Q: What does scalar-relativistic ωB97M-V give for an isolated pair of neutral Be and Sr atoms (lowest electronic state found, head-on collision, by centre-of-mass energy) (remark: not checked against measurements)?
A: The classical turning point at 1 eV is 2.561 angstrom, the classical turning point at 3 eV is 2.024 angstrom, the classical turning point at 10 eV is 1.432 angstrom, the classical turning point at 30 eV is 1.096 angstrom, the classical turning point at 100 eV is 0.789 angstrom and the classical turning point at 300 eV is 0.543 angstrom.

Q: What does scalar-relativistic MP2 give for the Mg–W pair (neutral atoms, isolated) (collision: head-on, energy: CM frame, electronic state: lowest found) (remark: not checked against measurements; lacks spin-orbit coupling, which matters here)?
A: The classical turning point at 1 eV is 2.129 angstrom, the classical turning point at 3 eV is 1.940 angstrom, the classical turning point at 10 eV is 1.629 angstrom, the classical turning point at 30 eV is 1.311 angstrom and the classical turning point at 100 eV is 1.018 angstrom.

Task: estimate the scalar-relativistic LDA result for the Kr–Bi pair (neutral atoms, isolated) (collision: head-on, energy: CM frame, electronic state: lowest found) (remark: not checked against measurements).
Answer: classical turning point at 300 eV 0.981 angstrom, classical turning point at 1000 eV 0.726 angstrom and classical turning point at 3000 eV 0.526 angstrom

Q: What does scalar-relativistic LDA give for the Cr–Fe pair (neutral atoms, isolated) (collision: head-on, energy: CM frame, electronic state: lowest found) (remark: not checked against measurements)?
A: The classical turning point at 1 eV is 1.351 angstrom, the classical turning point at 3 eV is 1.306 angstrom, the classical turning point at 10 eV is 1.208 angstrom, the classical turning point at 30 eV is 1.072 angstrom, the classical turning point at 100 eV is 0.878 angstrom and the classical turning point at 300 eV is 0.689 angstrom.

Q: What does scalar-relativistic MP2 give for the Br–Hg pair (neutral atoms, isolated) (collision: head-on, energy: CM frame, electronic state: lowest found) (remark: not checked against measurements)?
A: The classical turning point at 1000 eV is 0.705 angstrom and the classical turning point at 3000 eV is 0.515 angstrom.

Task: estimate the scalar-relativistic Hartree-Fock result for the Ag–Ta pair (neutral atoms, isolated) (collision: head-on, energy: CM frame, electronic state: lowest found) (remark: not checked against measurements).
Answer: classical turning point at 300 eV 0.959 angstrom, classical turning point at 1000 eV 0.726 angstrom and classical turning point at 3000 eV 0.535 angstrom

Task: estimate the scalar-relativistic LDA result for the Co–As pair (neutral atoms, isolated) (collision: head-on, energy: CM frame, electronic state: lowest found) (remark: not checked against measurements).
Answer: classical turning point at 1 eV 1.566 angstrom, classical turning point at 3 eV 1.511 angstrom, classical turning point at 10 eV 1.386 angstrom, classical turning point at 30 eV 1.213 angstrom, classical turning point at 100 eV 0.988 angstrom and classical turning point at 300 eV 0.779 angstrom

Q: What does scalar-relativistic Hartree-Fock give for the O–Ga pair (neutral atoms, isolated) (collision: head-on, energy: CM frame, electronic state: lowest found) (remark: not checked against measurements)?
A: The classical turning point at 1000 eV is 0.394 angstrom and the classical turning point at 3000 eV is 0.2505 angstrom.

Task: estimate the scalar-relativistic Hartree-Fock result for the Ga–Se pair (neutral atoms, isolated) (collision: head-on, energy: CM frame, electronic state: lowest found) (remark: not checked against measurements).
Answer: classical turning point at 1 eV 1.776 angstrom, classical turning point at 3 eV 1.685 angstrom, classical turning point at 10 eV 1.511 angstrom, classical turning point at 30 eV 1.290 angstrom, classical turning point at 100 eV 1.021 angstrom and classical turning point at 300 eV 0.804 angstrom

Task: estimate the scalar-relativistic Hartree-Fock result for the C–Zn pair (neutral atoms, isolated) (collision: head-on, energy: CM frame, electronic state: lowest found) (remark: not checked against measurements).
Answer: classical turning point at 1000 eV 0.3533 angstrom and classical turning point at 3000 eV 0.217 angstrom

Task: estimate the scalar-relativistic Hartree-Fock result for an isolated pair of neutral C and I atoms (lowest electronic state found, head-on collision, by centre-of-mass energy) (remark: not checked against measurements).
Answer: classical turning point at 1000 eV 0.4383 angstrom and classical turning point at 3000 eV 0.2765 angstrom

Q: What does scalar-relativistic r2SCAN give for the Mn–Bi pair (neutral atoms, isolated) (collision: head-on, energy: CM frame, electronic state: lowest found) (remark: not checked against measurements; lacks spin-orbit coupling, which matters here)?
A: The classical turning point at 1 eV is 2.042 angstrom, the classical turning point at 3 eV is 1.919 angstrom, the classical turning point at 10 eV is 1.705 angstrom, the classical turning point at 30 eV is 1.456 angstrom, the classical turning point at 100 eV is 1.166 angstrom and the classical turning point at 300 eV is 0.904 angstrom.

Task: estimate the scalar-relativistic MP2 result for the Br–Au pair (neutral atoms, isolated) (collision: head-on, energy: CM frame, electronic state: lowest found) (remark: not checked against measurements).
Answer: classical turning point at 1 eV 1.841 angstrom, classical turning point at 3 eV 1.767 angstrom, classical turning point at 10 eV 1.619 angstrom, classical turning point at 30 eV 1.422 angstrom, classical turning point at 100 eV 1.171 angstrom and classical turning point at 300 eV 0.942 angstrom

Q: What does scalar-relativistic Hartree-Fock give for the Zr–Bi pair (neutral atoms, isolated) (collision: head-on, energy: CM frame, electronic state: lowest found) (remark: not checked against measurements; lacks spin-orbit coupling, which matters here)?
A: The classical turning point at 3 eV is 2.201 angstrom, the classical turning point at 10 eV is 1.912 angstrom, the classical turning point at 30 eV is 1.622 angstrom, the classical turning point at 100 eV is 1.287 angstrom and the classical turning point at 300 eV is 1.004 angstrom.

Task: estimate the scalar-relativistic LDA result for the Sr–Hg pair (neutral atoms, isolated) (collision: head-on, energy: CM frame, electronic state: lowest found) (remark: not checked against measurements).
Answer: classical turning point at 1000 eV 0.723 angstrom and classical turning point at 3000 eV 0.526 angstrom

Task: estimate the scalar-relativistic Hartree-Fock result for the Co–Rh pair (neutral atoms, isolated) (collision: head-on, energy: CM frame, electronic state: lowest found) (remark: not checked against measurements).
Answer: classical turning point at 3 eV 1.916 angstrom, classical turning point at 10 eV 1.602 angstrom, classical turning point at 30 eV 1.312 angstrom, classical turning point at 100 eV 1.030 angstrom, classical turning point at 300 eV 0.808 angstrom and classical turning point at 1000 eV 0.603 angstrom